B-phase vanadium(IV) oxide was studied in vdW-DF-cx, where its magnetization M equals 0.33 Bohr magnetons per atom.